First-principles data

When a free-standing (010) film of 6 cation layers cut from monoclinic (P21/c) HfO2 (with 1 × (O replaced by NH) on each face per 26 Å² cell) is calculated with r2SCAN+rVV10 (remark: not checked against measurements), the interlayer relaxation between cation layers 1 and 2 relative to the bulk (numbered from the surface, averaged over both faces) is -8.7 %, the interlayer relaxation between cation layers 2 and 3 relative to the bulk (numbered from the surface, averaged over both faces) is 1.8 % and the interlayer relaxation between cation layers 3 and 4 relative to the bulk (numbered from the surface, averaged over both faces) is -0.7 %.

We ran r2SCAN+rVV10 on a Pca2_1 ZrO$_{2}$ (101) slab in vacuum (8 cation layers) (polar axis c, with 1 H2O taken up on each face and 1 × (H⁺ taken off on the positive face and H⁺ added on the negative face) per 37 Å² cell) (remark: not checked against measurements) and found that its relative change in interlayer spacing from the bulk value for cation layers 1 and 2 (layer 1 at the positive face of the polarisation) is -9.2 %, its relative change in interlayer spacing from the bulk value for cation layers 2 and 3 (layer 1 at the positive face of the polarisation) is 0.9 %, its relative change in interlayer spacing from the bulk value for cation layers 3 and 4 (layer 1 at the positive face of the polarisation) is 0.4 %, its relative change in interlayer spacing from the bulk value for cation layers 4 and 5 (layer 1 at the positive face of the polarisation) is -0.3 %, its relative change in interlayer spacing from the bulk value for cation layers 5 and 6 (layer 1 at the positive face of the polarisation) is -1.0 % and its relative change in interlayer spacing from the bulk value for cation layers 6 and 7 (layer 1 at the positive face of the polarisation) is 2.1 %.

When a free-standing (001) film of 6 cation layers cut from β (C2/m) Ga2O3 (indexed on a 12.2 × 3.0 × 5.8 Å cell, 2×1 cell, with 1 × (O replaced by 2 Cl) on each face per 37 Å² cell) is calculated with r2SCAN+rVV10 (remark: not checked against measurements), the interlayer relaxation between cation layers 1 and 2 relative to the bulk (numbered from the surface, averaged over both faces) is 0.0 %, the interlayer relaxation between cation layers 2 and 3 relative to the bulk (numbered from the surface, averaged over both faces) is 0.0 % and the interlayer relaxation between cation layers 3 and 4 relative to the bulk (numbered from the surface, averaged over both faces) is -0.1 %.

We ran r2SCAN+rVV10 on a free-standing (100) film of 6 cation layers cut from monoclinic (P21/c) Hf0.5Zr0.5O2 (Hf and Zr in alternate planes, with 2 × (O added as a peroxide) on each face per 27 Å² cell) (remark: not checked against measurements) and found that its interlayer relaxation between cation layers 1 and 2 relative to the bulk (numbered from the surface, averaged over both faces) is 2.5 %, its interlayer relaxation between cation layers 2 and 3 relative to the bulk (numbered from the surface, averaged over both faces) is 0.1 % and its interlayer relaxation between cation layers 3 and 4 relative to the bulk (numbered from the surface, averaged over both faces) is 0.2 %.